a shorted capacitor of polar (Pca21) Hf0.5Zr0.5O2 (111) between Rh(111) electrodes, 6 cation planes thick, ordered alloy, fcc Rh strained to fit the film, abrupt single-domain model, polarization counted from cubic fluorite, with 1/2 O added for each outermost cation at its top interface, polarized toward the top interface, at the interface that the polarization points away from by r2SCAN+rVV10 (remark: not checked against measurements) → area-normalised count of contacts from film hafnium to electrode rhodium 15.5 per nm², minimum distance between Hf in the film and Rh in the electrode 2.96 Å, average Hf(film)–Rh(electrode) contact distance 3.40 Å